| Crystal | Symmetry | Theory | Remark | Surface energy σ [J m-2] |
|---|---|---|---|---|
| (120)-oriented DyAlO3 perovskite surface | - | r2SCAN | - | 1.87 |
| (001)-oriented Cu2CdSiSeS3 surface | No. 8 | r2SCAN | may be polar | 0.99 |
| (10-11)-oriented AuSi surface | No. 194 | r2SCAN | - | 0.30 |
| (201)-oriented Bi5Se5S2 surface | No. 12 | r2SCAN+rVV10 | - | 0.37 |